We ran SevenNet-l3i5 (machine-learned potential) on MnFeCo2P2 in Pmn21 and found that its shear modulus (Hill average) is 59.68 GPa, its Young's modulus (Hill average) is 155.7 GPa, its highest zone-centre vibration of the computed cell is 422.9 cm⁻¹, its energy of mixing from MnCoP and FeCoP in the Pnma structure is 16.90 meV/atom, its Poisson's ratio (Hill average) is 0.304 and its longitudinal speed of sound in a polycrystal is 5.399 km/s.

When CdMg₃SeTe₂S in #25 is calculated with PET-MAD-S 1.6 (machine-learned potential), the shear modulus (Hill average) is 16.25 GPa, the Young's modulus (Hill average) is 43.35 GPa, the highest zone-centre vibration of the computed cell is 315.8 cm⁻¹, the energy of mixing from CdMg3SeTe3 and CdMg3SeS3 in the Pmm2 structure is 13.97 meV/atom, the Poisson's ratio (Hill average) is 0.334 and the longitudinal speed of sound in a polycrystal is 4.077 km/s.

We ran SevenNet-l3i5 (machine-learned potential) on K₄Ag₂SbAs in #38 and found that its shear modulus (Hill average) is 7.49 GPa, its Young's modulus (Hill average) is 19.49 GPa, its highest zone-centre vibration of the computed cell is 210.9 cm⁻¹, its energy of mixing from K2AgAs and K2AgSb in the Cmcm structure is 3.066 meV/atom, its Poisson's ratio (Hill average) is 0.301 and its longitudinal speed of sound in a polycrystal is 2.719 km/s.

We ran SevenNet-l3i5 (machine-learned potential) on TaSiC₂ in #186 and found that its shear modulus (Hill average) is 67.02 GPa, its Young's modulus (Hill average) is 179.2 GPa, its elastic constant C11 is 305.2 GPa, its elastic constant C12 is 123.9 GPa, its elastic constant C13 is 123.6 GPa and its elastic constant C33 is 294.4 GPa.

When LaCu4Ni in Cmmm is calculated with PET-OMat-S (machine-learned potential), the shear modulus (Hill average) is 37.15 GPa, the Young's modulus (Hill average) is 99.61 GPa, the highest zone-centre vibration of the computed cell is 255.6 cm⁻¹, the energy of mixing from LaNi5 and LaCu5 in the P6/mmm structure is -12.76 meV/atom, the Poisson's ratio (Hill average) is 0.341 and the longitudinal speed of sound in a polycrystal is 4.358 km/s.

When Bi₄InSbTe₉ in #8 is calculated with MACE-MPA-0+D3(BJ) (machine-learned potential), the shear modulus (Hill average) is 16.57 GPa and the Young's modulus (Hill average) is 43.21 GPa.

When HfNbGe2O8 in P422 is calculated with MACE-MPA-0 (machine-learned potential), the shear modulus (Hill average) is 75.99 GPa, the Young's modulus (Hill average) is 204.4 GPa, the elastic constant C11 is 314.4 GPa, the elastic constant C12 is 214.2 GPa, the elastic constant C13 is 124.7 GPa and the elastic constant C33 is 419.9 GPa.

When MgBi₂O₆ in #136 is calculated with SevenNet-l3i5 (machine-learned potential), the shear modulus (Hill average) is 51.63 GPa, the Young's modulus (Hill average) is 134.4 GPa, the elastic constant C11 is 136.2 GPa, the elastic constant C12 is 97.73 GPa, the elastic constant C13 is 81.51 GPa and the elastic constant C33 is 241.2 GPa.

When Li₂KAgF₄ in #82 is calculated with PET-MAD-S 1.6 (machine-learned potential), the shear modulus (Hill average) is 15.57 GPa, the Young's modulus (Hill average) is 41.91 GPa, the highest zone-centre vibration of the computed cell is 490.3 cm⁻¹, the Poisson's ratio (Hill average) is 0.346, the longitudinal speed of sound in a polycrystal is 4.206 km/s and the transverse speed of sound in a polycrystal is 2.043 km/s.

We ran PET-MAD-S 1.6 (machine-learned potential) on Sn₂PbGe₃Si₄ in #6 and found that its shear modulus (Hill average) is 31.87 GPa, its Young's modulus (Hill average) is 81.14 GPa, its highest zone-centre vibration of the computed cell is 461.6 cm⁻¹, its energy of mixing from Sn3Ge3Si4 and Pb3Ge3Si4 in the Cm structure is -1.503 meV/atom, its Poisson's ratio (Hill average) is 0.273 and its longitudinal speed of sound in a polycrystal is 4.525 km/s.

When Mg₂GeSiN₄ in #7 is calculated with PET-OMAD-S (machine-learned potential), the shear modulus (Hill average) is 92.26 GPa, the Young's modulus (Hill average) is 232.6 GPa, the Poisson's ratio (Hill average) is 0.260, the longitudinal speed of sound in a polycrystal is 8.657 km/s, the transverse speed of sound in a polycrystal is 4.928 km/s and the elastic Debye temperature is 728.5 K.

When Ta4VC5 in Immm is calculated with PET-OMat-S (machine-learned potential), the shear modulus (Hill average) is 175.7 GPa, the Young's modulus (Hill average) is 442.4 GPa, the Poisson's ratio (Hill average) is 0.259, the longitudinal speed of sound in a polycrystal is 6.505 km/s, the transverse speed of sound in a polycrystal is 3.712 km/s and the elastic Debye temperature is 554.4 K.

We ran PET-OMat-S+D3(BJ) (machine-learned potential) on TiSn₃S₇Se in #8 and found that its shear modulus (Hill average) is 22.10 GPa, its Young's modulus (Hill average) is 55.57 GPa and its Poisson's ratio (Hill average) is 0.257.

When Mn3VFe4Co4Si4 in P-43m is calculated with PET-OMat-S (machine-learned potential), the shear modulus (Hill average) is 100.8 GPa, the Young's modulus (Hill average) is 260.4 GPa, the highest zone-centre vibration of the computed cell is 377.6 cm⁻¹, the energy of mixing from VFeCoSi and MnFeCoSi in the F-43m structure is -6.412 meV/atom, the Poisson's ratio (Hill average) is 0.292 and the longitudinal speed of sound in a polycrystal is 6.821 km/s.

As measured, BaSnO3 (Pm-3m) has a shear modulus of 99.9 GPa (cubic, ceramic) and a Young's modulus of 244 GPa (ceramic, 298 K, 95% dense). We ran MACE-MPA-0 (machine-learned potential) on cubic BaSnO3 in Pm-3m and found that its shear modulus (Hill average) is 83.00 GPa, its Young's modulus (Hill average) is 206.1 GPa, its elastic constant C11 is 246.7 GPa, its elastic constant C12 is 76.05 GPa and its elastic constant C44 is 81.51 GPa.

We ran PET-MAD-S 1.6 (machine-learned potential) on Zr₂AlSb in #31 and found that its shear modulus (Hill average) is 60.79 GPa and its Young's modulus (Hill average) is 153.4 GPa.